Calculated properties

We ran HSE06 hybrid DFT on NpCuAsO (P4/nmm) and found that its theoretical VBM–CBM gap is 0.00 eV.